First-principles data

crystal, system, functional, remark, ion-clamped dielectric constant perpendicular to c, ε_zz^∞ (z ∥ c)
"wz-Zn0.67Mg0.33O with Ga and compensating vacancies on 4.17% and 2.08% of the cation lattice sites, respectively", "zero pressure, one Zn29Mg16Ga2O48 SQS", r2SCAN+rVV10, this method missed its lab check, 3.61, 3.67
wurtzite GaN with P on 2.08% of the anion sites, "stress-free, Ga48PN47 cell", DFT-PBEsol, the same calculation in r2SCAN+rVV10 missed its lab check, 5.99, 6.19